Computed values

Task: estimate the r2SCAN+SOC result for LaRuGe$_3$ (I4mm).
Answer: density of states within about 0.2 eV of the Fermi energy 0.378 states/eV per atom